Computed values

Task: estimate the LDA result for the (010) surface of IrPdSi2 [P21/m] (5.3 Å film) (remark: doubtful: it includes the strain energy of another functional's geometry).
Answer: specific surface energy 2.08 J m⁻²

Task: estimate the optPBE-vdW result for the tetragonal V5Sb4(110) surface [No. 87] (6.9 Å slab) (remark: doubtful: it includes the strain energy of another functional's geometry).
Answer: specific surface energy 0.58 J m⁻²

Q: What does WC give for the tetragonal In3Al2AsSb4(100) surface [No. 119] (8.9 Å slab) (remark: doubtful: it includes the strain energy of another functional's geometry)?
A: The specific surface energy is 0.51 J m⁻².

Q: What does r2SCAN give for the (100) surface of LaAuN [P4/nmm] (3.6 Å film)?
A: The specific surface energy is 1.08 J m⁻².

Q: What does r2SCAN+SOC give for the orthorhombic CaMg5Ag2(100) surface [No. 71] (9.0 Å slab) (remark: doubtful: it includes the strain energy of another functional's geometry)?
A: The specific surface energy is 0.79 J m⁻².

Q: What does r2SCAN give for the hexagonal Ag3Zn3In(0001) surface [No. 176] (4.6 Å slab)?
A: The specific surface energy is 0.74 J m⁻².

Q: What does PBEsol give for the cubic V3Ir(110) surface [No. 225] (10.5 Å slab)?
A: The specific surface energy is 3.06 J m⁻².

Q: What does PBEsol give for the tetragonal TiVAl2(100) surface [No. 139] (7.7 Å slab)?
A: The specific surface energy is 1.93 J m⁻².